Computed values

Task: estimate the r2SCAN+U result for Rb2LiPuI5 (Cmc21).
Answer: volume 43 Å³ per atom

Q: What does r2SCAN+rVV10 give for TlAuHfTe3 (#11)?
A: The volume is 29 Å³ per atom.